Simulation summary

With SevenNet-l3i5 (machine-learned potential), we obtain for BeZnGe2As4 (I-4) a formation energy per atom of -0.2 eV per atom. With rev-vdW-DF2, we obtain for KRb3Sr4BiAs3 (I4mm) (remark: doubtful: it includes the strain energy of another functional's geometry) a formation energy per atom of -0.8 eV per atom. Calculations on Ag2BiSbSe4 (P2/m) with rev-vdW-DF2 yield a formation energy per atom of -0.2 eV per atom. Calculations on ordered Sr0.5Ca0.5Au (Fm-3m) with r2SCAN meta-GGA yield a formation energy per atom of -0.8 eV per atom. Calculations on WIn2SbO8 (Cmmm) with DFT (PBEsol) yield a formation energy per atom of -1.7 eV per atom. Calculations on Zr4TiGa (P4/mmm) with optB88-vdW yield a formation energy per atom of -0.1 eV per atom. Calculations on TiMo3S5Te3 (P3m1) with HSE06+D3(BJ) yield a formation energy per atom of -0.8 eV per atom. Calculations on zirconium molybdate (P-3m1) with MS-B86bl (remark: doubtful: it includes the strain energy of another functional's geometry) yield a formation energy per atom of -2.3 eV per atom. With HSE06+D3(BJ), we obtain for Cu2VTe2S2 (Cmm2) a formation energy per atom of -0.3 eV per atom. Calculations on LiZn2GaAl (I-4m2) with vdW-DF-C09 yield a formation energy per atom of 0.0 eV per atom. Calculations on ordered Mo0.5W1.5O3 (R3) with HSE06 hybrid DFT yield a formation energy per atom of -1.5 eV per atom. Calculations on NaLiZrF6 (P312) with WC yield a formation energy per atom of -3.4 eV per atom. With r2SCAN meta-GGA, we obtain for Be3Zn5S8 (P3m1) a formation energy per atom of -1.0 eV per atom. Calculations on CdPt5As (P4/mmm) with DFT-LDA yield a formation energy per atom of -0.2 eV per atom. With WC, we obtain for Ca2Y4SO7 (R3m) (remark: doubtful: it includes the strain energy of another functional's geometry) a formation energy per atom of -3.2 eV per atom. With DFT-LDA, we obtain for NaAg3ZrSe4 (P-43m) a formation energy per atom of -0.7 eV per atom. With optB86b-vdW, we obtain for Y3IrNi2 (P4/mmm) (remark: doubtful: it includes the strain energy of another functional's geometry) a formation energy per atom of -0.6 eV per atom. With AM05, we obtain for ScTi5 (P-62m) (remark: doubtful: it includes the strain energy of another functional's geometry) a formation energy per atom of 0.0 eV per atom. With OFR2, we obtain for BaZnSn (C2/m) (remark: doubtful: it includes the strain energy of another functional's geometry) a formation energy per atom of -0.5 eV per atom. With PET-OMat-S (machine-learned potential), we obtain for Zr3AuGa5 (P-62m) a formation energy per atom of -0.5 eV per atom. With HSE06 hybrid DFT, we obtain for Al3GaSe6 (Cm) a formation energy per atom of -0.9 eV per atom. With PET-OMAD-S (machine-learned potential), we obtain for Pb2Zn2S3Se (R3m) a formation energy per atom of -0.5 eV per atom. Calculations on MgScZr2 (Pmm2) with SevenNet-l3i5 (machine-learned potential) yield a formation energy per atom of 0.0 eV per atom. Calculations on MgNbIrNi (F-43m) with SevenNet-l3i5 (machine-learned potential) yield a formation energy per atom of -0.3 eV per atom.